First-principles data

LDA run on InBNSb (P3m1, #156) (remark: doubtful: it includes the strain energy of another functional's geometry) finished: heat of formation = 0.51 eV atom⁻¹
PBE run on LiAuO (Fddd), at 20 GPa finished: longest Au–neighbour distance in the first coordination sphere = 2.077 Å, relative volume change = -17.67 %
PBEsol+D3 run on InGaS2, sheet, on the lattice of InGaSe2 (remark: doubtful) finished: ionization potential = 6.12 eV
MACE-MPA-0 (machine-learned potential) run on ordered AlP0.5As0.5 (R-3m, #166) finished: polycrystalline shear modulus in the Voigt-Reuss-Hill approximation = 43.21 GPa, Hill Young's modulus EH = 112.3 GPa, C11 = 150.0 GPa, C12 = 64.30 GPa, C13 = 68.00 GPa, C33 = 140.3 GPa